First-principles data

W2NbGe2Si4 in Fmm2, no. 42, -0.75% [010] uniaxial strain
functional: MS-PBEl
D(E) averaged from about 0.2 eV below to about 0.2 eV above E_F: 0.280 states/eV per atom

WCdN2 in P63/mmc, no. 194
functional: TASK
D(E) averaged from about 0.2 eV below to about 0.2 eV above E_F: 0.081 states/eV per atom

Au5PtRhFe in Pmm2, no. 25
functional: r2SCAN meta-GGA
D(E) averaged from about 0.2 eV below to about 0.2 eV above E_F: 0.480 states/eV per atom
near-E_F spin polarization: -32.84 %
polycrystalline shear modulus in the Voigt-Reuss-Hill approximation: 36.08 GPa
isotropic Young's modulus in the Voigt–Reuss–Hill (VRH) scheme: 101.2 GPa
largest local magnetic moment (spin contribution): 3.499 μB
ν_H: 0.402

AuLa in Pnma, no. 62
functional: HSE06 hybrid DFT
D(E) averaged from about 0.2 eV below to about 0.2 eV above E_F: 0.497 states/eV per atom

V5Nb in P-3m1, no. 164, +1% [0001] uniaxial strain
functional: HLE17
D(E) averaged from about 0.2 eV below to about 0.2 eV above E_F: 1.970 states/eV per atom

TaBa2O4 in I4/mmm, no. 139, under uniaxial strain of +1.6% in the [001] direction, other dimensions fixed
functional: HSE12s
D(E) averaged from about 0.2 eV below to about 0.2 eV above E_F: 0.258 states/eV per atom
E(ε) − E(0): 2.484 meV atom⁻¹
σ (uniaxial, tension positive): 3.088 GPa

Ni6CrGe in P4/mmm, no. 123
functional: r2SCAN meta-GGA
D(E) averaged from about 0.2 eV below to about 0.2 eV above E_F: 0.932 states/eV per atom
near-E_F spin polarization: 23.75 %
largest local magnetic moment (spin contribution): 2.236 μB

W5Se2 in I4/mmm, no. 139
functional: HSE06+D3(BJ)
D(E) averaged from about 0.2 eV below to about 0.2 eV above E_F: 0.348 states/eV per atom
polycrystalline shear modulus in the Voigt-Reuss-Hill approximation: 49.20 GPa
isotropic Young's modulus in the Voigt–Reuss–Hill (VRH) scheme: 133.9 GPa
C11: 405.0 GPa
C12: 102.5 GPa
C13: 87.56 GPa

AlPb4Ca5 in P4/mmm, no. 123
functional: BEEF-vdW
D(E) averaged from about 0.2 eV below to about 0.2 eV above E_F: 0.415 states/eV per atom

TiNb4 in I4/m, on the lattice of TiMo4
functional: r2SCAN meta-GGA
D(E) averaged from about 0.2 eV below to about 0.2 eV above E_F: 1.342 states/eV per atom

Eu2Co3RuSi4 in C222, +3% uniaxial strain along [010]
functional: r2SCAN meta-GGA
D(E) averaged from about 0.2 eV below to about 0.2 eV above E_F: 0.829 states/eV per atom
near-E_F spin polarization: 57.24 %
largest local magnetic moment (spin contribution): 6.729 μB

Mo2Ti2CN in Imm2, no. 44, -4.5% (100) biaxial strain
functional: DFT-LDA
D(E) averaged from about 0.2 eV below to about 0.2 eV above E_F: 0.753 states/eV per atom